Calculated properties

r2SCAN-D4//ωB97X-D3(BJ) predicts that gaseous ZrCp(OH)3 (name: (cyclopentadienyl)trihydroxozirconium) (remark: not checked against measurements; the ion is at best metastable) has an adiabatic electron affinity of -0.35 eV and an anion vertical detachment energy of 0.84 eV.

B2GP-PLYP-D3(BJ)//ωB97X-D3(BJ) predicts that dissociative electron attachment to gas-phase SbOF2 yielding SbOF⁻ + F (remark: not checked against measurements) has a thermochemical threshold energy at 0 K of 1.23 eV.

ωB97M-V/SMD//B3LYP-D4 with 12 explicit outer waters plus a DLPNO-CCSD(T) correction found without them predicts that ligand exchange between [Sn(HO2)(OH)5]²⁻ and H2O2 in water (yielding [Sn(HO2)2(OH)4]²⁻ + H2O) (ligand, in any protonation state: peroxide) (remark: not checked against measurements, and ωB97M-V/SMD's mean absolute error on binding constants is 1.8 log units) has a log10 of the equilibrium constant at 25 °C of 0.4.

r2SCAN+rVV10 gives an O atom (in CHO2; bonded to C, and to Mg of the surface; accepting an H bond from O; one of 2 alike) of reacted HCOOH (split into CHO2 (on Mg) and H (on O)) on clean MgO(100) (adsorbed at a surface density of 0.71 × 10¹⁴ per cm²) (remark: other products may be lower) a bond length O-C of 1.25 Å, a bond length O-Mg (to the surface) of 2.08 Å, a hydrogen-bond length from H to its acceptor (accepted from O) of 2.24 Å and a height above the adsorbate-free surface's top heavy atom of 2.2 Å.

r²SCAN predicts that an O atom (bonded to 2 In and 2 Zn; 3.84 Å from the defect) at an O vacancy holding one H (charge -1; as H on metal; the missing O was bonded to 2 In and 1 Zn; nearest metals In at 1.7 Å, In at 2.1 Å, Zn at 2.1 Å, In at 3.4 Å and In at 3.5 Å) in a-In–Ga–Zn–O with cation ratio In:Ga:Zn = 4:2:3 (remark: such values missed their lab check; a learned potential made the glass; metals trap two of the electrons, and in HSE06 such forms are almost never as stable as charge +1) has a quadrupole coupling C_Q of ¹⁷O of 1.82 MHz and a field-gradient asymmetry η of 0.47.

RPBE//rev-vdW-DF2 gives N2(ads) → 2 N(ads) on mixed-terminated (Al/Sc) Al3Sc(111) (remark: not checked against measurements) a reaction energy (each species adsorbed separately) of -1.86 eV.

transition-state theory on r2SCAN+rVV10 predicts that bis(ethylcyclopentadienyl)ruthenium adsorbed on a full inhibitor layer of aniline (bound by aniline + OH* → C6H6N* + H2O; 4.2 per nm²), less one molecule per cell, on amorphous HfO2 with 6.7 OH per nm² (1.19 nm² cell, gas at 10 Pa) (remark: not checked against measurements; one patch of a glass that a learned potential made; with estimated vibrations) has a log10 of the equilibrium fractional coverage by the intact molecule, ignoring reactions (250 °C) of -7.6.

r²SCAN gives Al at the In position (AlIn) in bixbyite indium oxide (6-fold O-coordinated In site, mean distance 2.19 Å, total magnetic moment 1 μB for q = +1 and 0 μB for q = 0, metastable configuration for q = 0) (remark: from an extrapolated curve; such barriers missed their lab check, and real ones can be far lower) a Marcus capture barrier (electron capture at charge +1) of 0.20 eV.

r2SCAN+rVV10 with HSE06 band edges predicts that Sb at the Ge position (SbGe) in alpha-germanium selenide (remark: this method missed its lab check) has a transition level above valence band (+1/-1) of 1.10 eV and a transition level below conduction band (+1/-1) of 0.25 eV.

scalar-relativistic CCSD(T) gives a pair of neutral Kr and Re atoms in vacuum (head-on impact, CM-frame energies, lowest electronic state obtained) (remark: not checked against measurements) a distance of closest approach (at 300 eV) of 0.937 Å and a distance of closest approach (at 1000 eV) of 0.689 Å.

ωB97X-D3(BJ) gives ScBr3 + N2H4 → Sc(NH2NH)Br2 + HBr (gas-phase protonolysis) a H-Br distance (new bond in the second product) of 1.42 Å and a H-Br Mayer bond order (new bond in the second product) of 0.99.

transition-state theory on optB88-vdW//r2SCAN+rVV10 predicts that the reaction Mo(MeCp)(CO)2(NO) → Mo(MeCp)(CO)(NO)* + CO (Mo(MeCp)(CO)2(NO) = dicarbonyl(methylcyclopentadienyl)(nitrosyl)molybdenum) at a full inhibitor layer of acetic acid (bound by AcOH + NH2* → C2H3O2* + NH3; 4.3 per nm²), less one molecule per cell, on amorphous Si3N4 film surface with NH2 and NH site densities of 4.3 and 4.3 nm⁻², respectively (1.16 nm² surface unit cell, gas-phase pressure of 10 Pa) (remark: not checked against measurements; its edge-sharing tetrahedra may be unusually reactive; one patch of a glass that a learned potential made; the slab has a lower form; with estimated vibrations) has a log10 of the net rate per site in s⁻¹, ignoring competing reactions (150 °C) of -11.5, a log10 of the net rate per site in s⁻¹, ignoring competing reactions (250 °C) of -9.6 and a log10 of the net rate per site in s⁻¹, ignoring competing reactions (350 °C) of -8.4.

PBE0-D3(BJ) gives the gas-phase reaction Zn(tfac)2 → Zn(tfac) + tfac (tfac: trifluoroacetylacetonato) (remark: not checked against measurements) a bond dissociation enthalpy at 298 K of 413.6 kJ/mol and a reaction entropy at 298 K and 1 bar of 216 J/(mol K).

r²SCAN gives an In atom (bonded to 6 O; 3.75 Å from the defect) at interstitial H (charge -1; as H on metal; nearest metals Zn at 1.6 Å, In at 2.0 Å, Zn at 2.8 Å, Zn at 3.5 Å and Zn at 3.6 Å) in a-In–Ga–Zn–O with cation ratio In:Ga:Zn = 2:1:2 (remark: such values missed their lab check, which had only other elements; a learned potential made the glass; usually not the lowest form at this charge) a quadrupole coupling C_Q of ¹¹⁵In of 301 MHz and a field-gradient asymmetry η of 0.52.

PBEsol + Boltzmann transport with a constant relaxation time predicts that SnCa (space group Cmcm) (r²SCAN meta-GGA geometry, axes labelled b, a, c from longest to shortest) (remark: the same calculation in r2SCAN missed its lab check on Hall coefficients for a constant mean free path; a component's sign depends on the scattering that is assumed) has an ordinary weak-field Hall coefficient at 295 K (negative if electron-like) (field along a) of -8.01 ×10⁻¹⁰ m³/C, an ordinary weak-field Hall coefficient at 295 K (negative if electron-like) (field along b) of 4.84 ×10⁻¹⁰ m³/C, an ordinary weak-field Hall coefficient at 295 K (negative if electron-like) (field along c) of 1.21 ×10⁻¹⁰ m³/C and an ordinary weak-field Hall coefficient at 295 K (negative if electron-like) (averaged over directions) of -0.652 ×10⁻¹⁰ m³/C.

DD-r2SCAN + one-dimensional multiphonon theory with HSE06 coupling predicts that W at the In position (WIn) in InGaZnO4 (IGZO) (space group P2/m) (cation-ordered model, 6-fold O-coordinated In site, mean neighbour distance 2.19 Å, spin moment 1 μB at charge +2 and 2 μB at charge +1) (remark: other routes probably dominate; such values missed their lab check badly, and real capture can be far faster) has a direct multiphonon capture cross-section at 300 K (electron capture at charge +2) of 2.3e-14 cm².

optB88-vdW//rev-vdW-DF2 predicts that CH adlayer on Si-terminated TaSi2(10-12) (slab area 1.53 × 10⁻¹⁴ cm² per cell) (remark: not checked against measurements) has a mean formation energy per adsorbate (0.7 per nm², against CH4(g) and H2(g)) of 0.69 eV, a mean formation energy per adsorbate (2.0 per nm², against CH4(g) and H2(g)) of 0.69 eV, a mean formation energy per adsorbate (3.9 per nm², against CH4(g) and H2(g)) of 0.83 eV and a mean formation energy per adsorbate (5.9 per nm², against CH4(g) and H2(g)) of 0.98 eV.

B2GP-PLYP-D3(BJ)//ωB97X-D3(BJ) gives gaseous Se(vinyl) (name: vinylselenium) (remark: not checked against measurements) a vertical ionization energy of 8.64 eV, a vertical electron affinity of 1.97 eV, an adiabatic electron affinity of 2.04 eV and an anion vertical detachment energy of 2.06 eV.

transition-state theory on r2SCAN+rVV10 predicts that the reaction HfCpCl3 → Hf(C5H5)Cl2* + Cl* (HfCpCl3 = trichloro(cyclopentadienyl)hafnium) on hydroxylated m-ZrO2(-111) with 4.5 bridging OH/nm² (1.33 nm² surface unit cell, gas-phase pressure of 10 Pa) (remark: this method missed its lab check on sticking probabilities; includes a rearrangement of the surface; the product can fall back, so it assumes a further step that takes 1 s) has a log10 of the net rate per site in s⁻¹, ignoring competing reactions (150 °C) of 2.1, a log10 of the net rate per site in s⁻¹, ignoring competing reactions (250 °C) of 1.7, a log10 of the net rate per site in s⁻¹, ignoring competing reactions (350 °C) of 1.3 and a log10 of the net rate per site in s⁻¹, ignoring competing reactions (450 °C) of 1.0.

ωB97M-V//r2SCAN+rVV10 predicts that Ta(NtBu)(NEt2)3 adsorbed on bare bixbyite Y2O3(111) (molecularly adsorbed at 0.52 per nm²) (remark: not checked against measurements) has an adsorption energy (negative if bound) of -3.17 eV.

B3LYP-D4/C-PCM gives the fourth transition state in the aqueous cleavage of the Si-N bond of SiF3-NH2 (a cluster model of silicon nitride) by water (3 further explicit waters, in pure water, associative path; at this point: Si-N breaks) a Si-N distance (bond to the leaving group) of 2.859 Å and a magnitude of the imaginary frequency of 156 cm-1.

CCSD(T)//ωB97X-D3(BJ) gives the electron-induced dipolar dissociation of gaseous ZrF2Cl into F⁻ and ZrFCl⁺ (remark: not checked against measurements) a thermochemical threshold energy at 0 K of 10.83 eV.

r²SCAN predicts that InAs (space group F-43m) doped with Sn to 1.1×10²¹ cm⁻³ (6.25% substitution of In) (periodically arranged neutral dopants, cell fixed to the undoped r2SCAN+rVV10 one) (remark: the same calculation in HSE06 missed its lab check) has a change from spin-orbit coupling in the optical effective mass (undoped host with as many electrons in rigid bands) of 0.0 %.

rev-vdW-DF2 gives MoO2I adsorbed on the Si-terminated Mo3Si(110) surface (remark: this method missed its lab check) an adsorption energy (negative if bound) of -4.73 eV and a formation energy (against Mo(s), HI(g), H2O(g) and H2(g)) of -2.98 eV.